Calculated properties

transition-state theory on r²SCAN+rVV10 gives the reaction HfCp(NMe2)3 → C11H22HfN3* + H* (by C-H scission; HfCp(NMe2)3 = (cyclopentadienyl)tris(dimethylamido)hafnium) at a full inhibitor layer of diethyl sulfide (bound by Et2S → C4H9S* + ½ H2; 2.7 per nm²) on Cu (111), bare (1.48 nm² cell, gas at 10 Pa) (remark: not checked against measurements; a product has no bond to the surface, and might desorb; an unconfirmed saddle; assumes that the H is carried off; with estimated vibrations) a log10 of the net rate per site in s⁻¹, ignoring competing reactions (150 °C) of -9.8, a log10 of the net rate per site in s⁻¹, ignoring competing reactions (250 °C) of -8.5 and a log10 of the net rate per site in s⁻¹, ignoring competing reactions (350 °C) of -7.5. rev-vdW-DF2//r²SCAN+rVV10 gives (cyclopentadienyl)tris(dimethylamido)hafnium adsorbed on a full inhibitor layer of benzotriazole (bound by benzotriazole + OH* → C6H4N3* + H2O; 2.1 per nm²), less one molecule per cell, on amorphous SiO2 with 4.1 OH/nm² (1.45 nm² cell) (remark: not checked against measurements; one patch of a glass that a learned potential made; the reference layer relaxed to a lower form; the slab has a lower form) a molecular adsorption energy (negative if bound) of -0.87 eV. LDA gives monoclinic (P21/c) Hf0.5Zr0.5O2 with Sc on 18.8% of the cation sites and compensating vacancies on 4.69% of the O sites (stress-free, one quasi-random Hf13Zr13Sc6O61 cell) (remark: not checked against measurements) a mean optical permittivity of 4.99. HISS gives Cr on Hf's site in monoclinic HfO2 in P21/c (net spin 1 μB at charge +1 and 2 μB at charge 0) (remark: such values missed their lab check) a vertical emission energy if radiative (electron capture at charge +1) of 4.37 eV. r2SCAN predicts that an O atom (bonded to 2 Ga and 1 Zn; 3.61 Å from the defect) at interstitial H (charge -1; as a hydroxyl; nearest metals Ga at 2.2 Å, Ga at 2.5 Å, Ga at 2.7 Å, Zn at 2.8 Å and In at 3.0 Å) in InGaZnO4 (amorphous) (remark: such values missed their lab check; a learned potential made the glass; metals trap two of the electrons, and in HSE06 such forms are almost never as stable as charge +1; includes a lasting rearrangement of the glass; the sign means little, as η is near 1) has a quadrupole coupling C_Q of ¹⁷O of 3.96 MHz and a field-gradient asymmetry η of 0.95. transition-state theory on HSE06-D3(BJ)//r²SCAN+rVV10 (no better than guessing on published processes) gives the initial uptake of SiCl4 with no inhibitor on bare Si(100), with buckled dimers (p(2×2)) versus amorphous Si2N2O with 1.7 NH2, 3.4 OH and 3.4 NH per nm² (precursor at 10 Pa) (remark: r2SCAN+rVV10 missed its lab check on sticking probabilities; first steps on ideal surfaces, not a film's selectivity; one patch of a glass that a learned potential made; the slab has a lower form; this approach missed its lab check on selectivity; uptake on bare Si may be too low) a log10 of the uptake rate on bare Si over that on Si2N2O (400 °C) of 2.5, a log10 of the uptake rate on bare Si over that on Si2N2O (500 °C) of 2.4 and a log10 of the uptake rate on bare Si over that on Si2N2O (600 °C) of 2.3. r²SCAN+rVV10 predicts that the band of the O-H stretch of weakly hydrogen-bonded OH bonded to three La (one mode per cell) on hydroxyl-covered (0001) facet of hexagonal-phase La2O3 (10.0 OH/nm²) (1.2 nm² cell) (remark: such values missed their lab check in r2SCAN+rVV10; one of several forms of this termination; rough for a hydrogen-bonded group) has an anharmonic wavenumber (Morse estimate) of 3527 cm-1. rev-vdW-DF2 predicts that COH* → CO* + H* on Ru(10-15) (remark: this method missed its lab check) has an activation barrier from the adsorbed reactant of 0.37 eV. HSE06 on r²SCAN geometries gives an O atom (bonded to 2 In and 1 Ga at 1.84 to 2.17 Å) in a-In–Ga–Zn–O with cation ratio In:Ga:Zn = 4:1:1 (defect-free, quenched sample 2) (remark: such values missed their lab check; a learned potential made the glass) a quadrupole coupling C_Q of ¹⁷O of -4.13 MHz. scalar-relativistic r²SCAN gives a pair of neutral Cr and Tc atoms in vacuum (lowest electronic state found, spin-unrestricted) a net number of unpaired spins (0.25 Å apart) of 1, a net number of unpaired spins (0.3 Å apart) of 1, a net number of unpaired spins (0.35 Å apart) of 1, a net number of unpaired spins (0.4 Å apart) of 1, a net number of unpaired spins (0.45 Å apart) of 1 and a net number of unpaired spins (0.5 Å apart) of 3. TASK on r²SCAN+rVV10 geometries predicts that a short-circuited Ag(111)/HfO2(001)/Ag(111) capacitor with a polar Pca2_1 film (8 cation planes thick, fcc Ag strained to fit the film, abrupt single-domain model, polarization counted from cubic fluorite) (remark: the same calculation in HSE06 missed its lab check) has an electron barrier (interface that the polarization points away from) of 3.08 eV, an electron barrier (interface that the polarization points toward) of 2.71 eV, a hole barrier (interface that the polarization points away from) of 2.74 eV and a hole barrier (interface that the polarization points toward) of 3.11 eV. r²SCAN+rVV10 + harmonic transition-state theory on rescaled r²SCAN geometries and vibrations predicts that P hopping between interstitial positions in Mo in Im-3m (under 1 bar each of PH3 and H2, as if the solution stayed dilute and no compound formed) (remark: not checked against measurements; the barrier differs much at the rougher settings that chose the path) has a log10 of the permeability in atoms/(m s) (100 °C) of -33.0, a log10 of the permeability in atoms/(m s) (400 °C) of -8.4 and a log10 of the permeability in atoms/(m s) (800 °C) of 3.2. r²SCAN+rVV10 predicts that a full inhibitor layer of (dimethylamino)trimethylsilane (bound by SiMe3(NMe2) → SiC5H14N* + ½ H2) on W (110), bare (1.48 nm² cell, 2.0 molecules per nm²) has a work function of 2.84 eV. rev-vdW-DF2 gives CHCHCCHCH_ad → CHCHCCHC_ad + H_ad on TiSi2(021) (C49 phase, Si termination, axes b > c > a) (remark: this method missed its lab check) an activation barrier from the adsorbed reactant of 0.70 eV. PBEsol ΔSCF on HSE06 geometries gives a Si atom (bonded to 1 H at 1.54 Å and 3 Si at 2.35 to 2.37 Å; bonded to the added H; 1.5 Å into the Si0.75Ge0.25 from the interface) at interstitial H (charge -1; 0.5 Å into the Si0.75Ge0.25 from the interface) in a stack of SiO2/Si0.75Ge0.25(001) strained to Si (remark: atoms' shifts narrowly missed their lab check; one small model of the interface; the alloy is an ordered stand-in; the frozen core made Si's shifts 12% too large in test molecules) a core-level Si 2p binding-energy shift (relative to the mean line inside the Si0.75Ge0.25 without the defect) of -0.47 eV, an initial-state part of the Si 2p shift (relative to the mean line inside the Si0.75Ge0.25 without the defect) of -0.71 eV and a final-state (screening) part of the Si 2p shift (relative to the mean line inside the Si0.75Ge0.25 without the defect) of 0.24 eV. LC-ωPBE-D3(BJ)/SMD//B3LYP-D4 gives the aqueous cleavage of the B-O bond of B(OH)F-OSi(OH)3 (a cluster model of borosilicate glass) by F⁻ (3 further explicit waters, etchant at 1 mol/L, associative path) (remark: this method missed its lab check; the change with temperature is unreliable; rough, as its top isn't a saddle) a log10 of the Eyring rate per bond in s⁻¹ (80 °C, 1 mol/L of etchant) of -1.6. PBEsol ΔSCF on r²SCAN+rVV10 geometries gives a Cl atom (bonded to Ti of the surface; one of 2 alike) of the adsorbed product of the step HfCl3* → HfCl2* + Cl* (earlier: HfCl4 dissociates at its bond to Cl) on bare TiN(100) (coverage 0.86 per nm²) (remark: not checked against measurements; the product may have lower forms) a core-level Cl 2p3/2 binding-energy shift (relative to Cl bonded to Hf in gaseous HfCl4, after adding the adsorbate-free surface's work function) of -5.33 eV. a collision-limit estimate on r²SCAN-D4//PBE0-D3(BJ) with Lindemann falloff predicts that the gas-phase reaction Co(Me-amd)2 → Co(CH3NC(CH3)N)(Me-amd) + CH3 (Me-amd: N,N'-dimethylacetamidinate) (remark: not checked against measurements; a ground state's spin is unsure) has a log10 of an upper bound on the rate constant in s⁻¹ (300 °C, in 100 Pa of N2) of -4.3. ωB97X-D3(BJ) predicts that gaseous InHI2⁻ (doublet, anion of: hydridodiiodoindium) has a harmonic wavenumber (mode 1 of 6 in ascending order) of 46 cm-1, a harmonic wavenumber (mode 2 of 6 in ascending order) of 163 cm-1, a harmonic wavenumber (mode 3 of 6 in ascending order) of 174 cm-1, a harmonic wavenumber (mode 4 of 6 in ascending order) of 420 cm-1, a harmonic wavenumber (mode 5 of 6 in ascending order) of 445 cm-1 and a harmonic wavenumber (mode 6 of 6 in ascending order) of 1599 cm-1. LDA gives Mg-Hf co-doped wurtzite AlN with 8.33% Mg and 8.33% Hf on the cation sites ((0001) film at +3% biaxial strain, one quasi-random Al40Mg4Hf4N48 cell) (remark: the same calculation in HSE06 missed its lab check) a calculated band gap (counting any defect levels) of 2.58 eV. HSE06-D3(BJ) on r²SCAN+rVV10 geometries predicts that one H2 molecule on free-standing graphene with a divacancy whose 4 rim atoms are replaced by O (remark: r2SCAN+rVV10 missed its lab check on the few such cases measured) has an adsorption energy (in its physisorption well, negative if bound) of -0.073 eV. r²SCAN with semicore states gives an O atom (bonded to 2 In and 2 Zn at 1.98 to 2.21 Å) in amorphous In-Ga-Zn oxide (In:Ga:Zn = 1:1:2) (defect-free, quenched sample 3) (remark: such values missed their lab check; a learned potential made the glass) a quadrupole coupling C_Q of ¹⁷O of 2.30 MHz. r2SCAN predicts that an O vacancy near the interface of amorphous Al2O3 on amorphous InGaZnO4 (3.2 Å into the amorphous Al2O3 from interface 1, at a site bonded to 4 Al, Fermi level at the VBM of amorphous InGaZnO4, against O2 molecules) (remark: one site in one model; the defect moves or rebonds away from this site; a lower structure may be missing; not checked against measurements) has a formation energy (charge +2) of 1.16 eV. r²SCAN-D4/SMD//B3LYP-D4 gives the aqueous reaction H3PO4 + Si(OH)3(OB(OH)2) → P(O)(OH)2(OB(OH)2) + Si(OH)4 (undissociated molecules at 1 mol/L in pure water, no explicit solvent) (remark: checked against only a few measurements) a Gibbs energy of reaction at 25 °C of 7.4 kJ/mol. rev-vdW-DF2 predicts that the reaction Ni(CH3CH(CH3)NC(CH2)NCH(CH3)CH3)(iPr-amd)* → Ni(iPr-amd)* + CH3CH(CH3)NC(CH2)NCH(CH3)CH3* on Si-terminated NiSi2(111) (iPr-amd: N,N'-diisopropylacetamidinate) (remark: close to its periodic image, so may depend on the cell's size) has a Ni-N distance in the transition state (breaking bond) of 2.42 Å, a magnitude of the transition state's imaginary frequency (rigid slab) of 93 cm-1, a net Bader charge on the adsorbate in the transition state of -2.15 e and a zero-point correction to the forward barrier of -0.01 eV. transition-state theory on HSE06-D3(BJ)//r²SCAN+rVV10 predicts that the reaction Mo(MeCp)(CO)2(NO) → Mo(MeCp)(CO)(NO)* + CO (Mo(MeCp)(CO)2(NO) = dicarbonyl(methylcyclopentadienyl)(nitrosyl)molybdenum) on amorphous TiO2 with 4.1 OH/nm² (1.46 nm² cell, gas at 10 Pa) (remark: r2SCAN+rVV10 missed its lab check on sticking probabilities; one patch of a glass that a learned potential made; with estimated vibrations) has a log10 of the net rate per site in s⁻¹, ignoring competing reactions (150 °C) of -6.5, a log10 of the net rate per site in s⁻¹, ignoring competing reactions (250 °C) of -5.7, a log10 of the net rate per site in s⁻¹, ignoring competing reactions (350 °C) of -5.1 and a log10 of the net rate per site in s⁻¹, ignoring competing reactions (450 °C) of -4.7. scalar-relativistic MP2 gives a pair of neutral F and La atoms in vacuum (lowest electronic state found, relative to the separate atoms) (remark: not checked against measurements) an interaction energy (1.2 Å apart) of 20.92 eV, an interaction energy (1.3 Å apart) of 10.33 eV, an interaction energy (1.4 Å apart) of 3.632 eV, an interaction energy (1.5 Å apart) of -0.714 eV and an interaction energy (1.6 Å apart) of -3.534 eV. r²SCAN with HSE06 band edges gives a Sb substitutional on Hf (SbHf) in ordered Hf0.5Zr0.5O2 in P21 (an ordered alloy, in the growth that favours it most, with chemical potentials relative to the elements of -0.57 eV for Sb and -7.48 eV for Hf) (remark: not checked against measurements) a formation energy with Fermi level at valence band top (charge +1) of -2.18 eV, a formation energy with Fermi level at valence band top (charge 0) of 1.26 eV, a formation energy with Fermi level at valence band top (charge -1) of 4.21 eV and a formation energy with Fermi level in mid gap of 0.68 eV. r²SCAN-D4//ωB97X-D3(BJ) gives the gas-phase dissociation Ti(MeCp)Cl3 → Ti(MeCp)Cl2 + Cl (remark: not checked against measurements) a bond dissociation energy at 0 K of 3.89 eV. r²SCAN molecular dynamics gives one impact of a neutral 50 eV Ar atom on rearranged form of amorphous Si3N4 with NH2 and NH (incident along the normal, on a line that passes 1.12 Å from N 4.2 Å below the top and 0.41 Å from Si 5.2 Å below the top, slab at 0 K, depths below the host's highest atom, negative above it) (remark: one trajectory, not a mean; a learned potential made the glass) a kinetic energy of the projectile (at 380.1 fs) of 2.76 eV. PBEsol predicts that F randomly substituted for Ru in RuAl in Pm-3m (2.8 per 100 lattice sites, or 6% of the Ru sites) (remark: many defects may have changed form on relaxing) has a density of states at the Fermi level of 0.77 states/(eV atom). r²SCAN+rVV10 gives an unsupported (110) nanosheet of 10 cation layers taken from cubic rock-salt MgO (Fm-3m) (at -2% biaxial strain, bare) (remark: not checked against measurements; the k-mesh can miss a band edge) an electron affinity (from the bulk band edge, mean of both faces) of -0.29 eV.